DFT results

| Crystal | Symmetry | Functional | Volume per atom [A^3/atom] |
|---|---|---|---|
| Mg2La3Ga | Cmmm | r2SCAN meta-GGA | 29.8 |